DFT results

AbbA AcB-stacked antiparallel heterobilayer of MgCl$_{2}$ on GaS, site order bottom to top, uppercase = anion, coherently strained layers; HSE06-D3(BJ) on r²SCAN+rVV10 geometries (remark: not checked against measurements; sensitive to the layer spacing, which this method didn't relax); energy relative to AbbA BaC stacking 65.99 meV per unit cell
a bilayer of PtSSe (S-Pt-Se from the bottom) on GaS midway between AbbA BaC and AbbA CbA stacking, sites lettered from the bottom, anions in capitals, strained to a common lattice; HSE06-D3(BJ) on r²SCAN+rVV10 geometries (remark: not checked against measurements; sensitive to the layer spacing, which this method didn't relax); energy relative to AbbA BaC stacking 17.53 meV per unit cell